Calculations on interstitial H in amorphous InGaZnO4 of low density (5.24 g/cm³) (168-atom sample no. 3) with HSE06 (relaxed in HSE06) + transition-state theory with r²SCAN prefactors (remark: a learned potential made the glass; the activation energy is too high, to judge by measurements) yield a log10 of the defect diffusion coefficient in cm²/s for charge state +1 at 100 °C of -18.5, a log10 of the defect diffusion coefficient in cm²/s for charge state +1 at 200 °C of -15.2, a log10 of the defect diffusion coefficient in cm²/s for charge state +1 at 300 °C of -13.0 and a log10 of the defect diffusion coefficient in cm²/s for charge state +1 at 400 °C of -11.4.